First-principles data

crystal & symmetry & case & method & result \\
\hline
Co₂FeGe₂ & Pmma & - & GGA-PBEsol & resistivity ρ at 300 K 30 μΩ cm \\
Ba₂GeS₁₀Sb₄ & P4₂/mbc & - & r²SCAN+rVV10 & mean phonon frequency ⟨ω⟩ for Ba atoms 75 cm-1; mean phonon frequency ⟨ω⟩ for Ge atoms 208 cm-1; mean phonon frequency ⟨ω⟩ for Sb atoms 113 cm-1; mean phonon frequency ⟨ω⟩ for S atoms 218 cm-1 \\
O₄V₂Zn & I4₁/a & oxygen 1s core state, reference: IrO2, in space group 136 & r²SCAN & VBM-referenced binding energy (BE) 530.36 eV; shift in binding energy 0.36 eV; initial-state contribution to the binding energy shift -0.75 eV; final-state contribution to the core-level shift 1.10 eV \\
Ag₂HgSSe₃Si & Cm & - & r²SCAN and r²SCAN+rVV10 & RI for light linearly polarised in the direction θ = 33° (from z), φ = 0° (from x) 2.732; RI for light linearly polarised in the direction θ = 57° (from z), φ = 180° (from x) 2.811; n (E ∥ b) 2.994 \\